Simulation summary

formula; symmetry; case; method; electrons' mean free path at 300 K [nm]
ScTiN₂; P4/mmm; 1 + 1 superlattice; DFT (PBEsol); 6.361
hR3-calcium disilicide; -; -1.2% uniaxial strain along [11-20]; DFT (PBEsol); 13.68
fluorite-type AuGa₂; -; -; DFT (PBEsol); 11.42